{"compound": "gaseous CoCp(PMe3)⁻", "system": "doublet, anion of: (cyclopentadienyl)(trimethylphosphine)cobalt", "method": "ωB97X-D3(BJ)", "remark": "more diffuse functions might bind the anion more; the ion is at best metastable", "Hirshfeld charge on Co [e]": -0.20, "total Hirshfeld charge of the cyclopentadienyl group [e]": -0.56, "Hirshfeld fragment charge of PMe3 [e]": -0.25, "integrated spin density on the Co atom (Hirshfeld partitioning)": 1.15, "Hirshfeld spin density on the cyclopentadienyl ligand": 0.01, "Hirshfeld ρ_spin(PMe3)": -0.15}
{"compound": "aqueous Ge–O bond-breaking reaction between H2O and Ge(OH)3-OSiH3 (a molecular model of the oxide of SiGe)", "system": "model with 6 extra explicit waters, reacting associatively in pure water", "method": "ωB97M-V/C-PCM//B3LYP-D4", "remark": "this method missed its lab check", "overall free-energy barrier ΔG‡ (25 °C, largest climb from the reactants or any earlier minimum) [kJ/mol]": 43.4, "log10 of the pseudo-first-order Eyring rate constant per bond in s⁻¹ at 25 °C in pure water": 5.2}
{"compound": "Al3Sc", "space_group": "Pm-3m", "system": "randomly placed W atoms on Al sites, 2.9 per 100 lattice sites, or 4% of the Al sites", "method": "r2SCAN on PBEsol geometries", "approx. Sc share of PDOS(EF) [%]": 59, "approx. Al share of PDOS(EF) [%]": 25, "approx. W share of PDOS(EF) [%]": 16}
{"compound": "the reaction HCl* + O* → OH* + Cl* on Si-terminated PtSi(011) (axes b < a < c)", "method": "harmonic transition-state theory on RPBE//rev-vdW-DF2", "remark": "the surface itself rearranges", "base-10 logarithm of the per-site forward rate constant in s⁻¹ at 200 °C and unit coverages": 8.4, "base-10 logarithm of the per-site forward rate constant in s⁻¹ at 300 °C and unit coverages": 9.0, "base-10 logarithm of the per-site forward rate constant in s⁻¹ at 400 °C and unit coverages": 9.4, "lg(k_rev/s⁻¹) at 300 °C, site-normalised, unit coverages": -10.8}
{"compound": "amorphous Si2N2O with 1.7 NH2, 3.4 OH and 3.4 NH per nm²", "system": "C atom (bonded to 3 H and C) of intact adsorbed butanal, coverage 0.85 per nm²", "method": "r2SCAN+rVV10", "remark": "one small patch, and a learned potential made the glass; the surface is metastable, as it has a lower form", "bond distance R(C–H) [Å]": 1.09, "bonded C–C distance [Å]": 1.52, "height h above the top non-H atom of the adsorbate-free slab [Å]": 2.3}
{"compound": "wurtzite beryllium oxide", "space_group": "P63mc", "system": "Pt in an interstitial position", "method": "DD-RSH-CAM", "remark": "a further charge may be stable; a lower state may be missing; this method missed its lab check", "highest thermodynamically stable charge state [e]": 4, "lower end of the stable charge-state range [e]": -4}
{"compound": "shorted FeCAP made of (001)-oriented Pca21 Hf0.5Zr0.5O2 and W(110) electrodes", "system": "8 cation planes thick, ordered alloy, bcc W strained to fit the film, abrupt single-domain model, polarization counted from cubic fluorite, with Mg in place of all the outermost cations and 1 O removed for each outermost cation at its top interface", "method": "LDA on r2SCAN+rVV10 geometries", "remark": "not checked against measurements", "change in mean electron barrier of both interfaces on polarization reversal (Pup − P_down) [eV]": -0.30, "areal energy difference ΔE/A (polarised up minus polarised down) [J/m^2]": -0.38}
{"compound": "elementary step AlH(CH3)2* → AlH(CH3)* + CH3* on IrAl(110) (Al/Ir termination) precovered with 2.9 PF3 per nm²", "system": "simulation cell of 1.02 nm² in the surface plane", "method": "rev-vdW-DF2", "remark": "this method missed its lab check on clean surfaces' barriers; the layer rearranges into a higher form than its reference, and a lower one may exist", "ETS relative to the gas-phase reactant [eV]": -2.23}